Within hybrid DFT (HSE06), Mn on Mg's site in MgZnSe2 in P-4m2 (an ordered alloy) is found to have a shortest Mn–Se separation, defect charge +1 of 2.49 Å and a Mn displacement from the ideal lattice site, charge state +1 of 0.01 Å.